Calculated properties

unsupported 2-cation-layer ZrO2 (001) slab cleaved from the antipolar Pbca phase, clean slab, indexed to a 10.1 × 5.3 × 5.1 Å bulk cell / HSE06 on r2SCAN+rVV10 geometries (remark: not checked against measurements; the film left that phase as it relaxed, and what it became depends on the search) / slab energy in excess of the bulk crystal divided by the total area of both surfaces 1.020 J m-2 / ΔE_tot w.r.t. the bulk P21/c phase 898.7 meV per cation
a free-standing (0001) film of 6 cation layers cut from wurtzite (P63mc) ZnO, 2×2 cell, with 1 × (F⁻ added on the positive face and H⁺ added on the negative face) per 36 Å² cell / PBEsol on r2SCAN+rVV10 geometries (remark: not checked against measurements; unsure, as the film's gap is nearly or fully closed in r2SCAN+rVV10; includes the effect of the field from its faces' net charge) / slab energy in excess of the bulk crystal and free HF at 0 K, divided by the total area of both surfaces 0.866 J m-2 / relative energy (bulk P63mc wurtzite plus free HF at 0 K set to zero) 162.9 meV per cation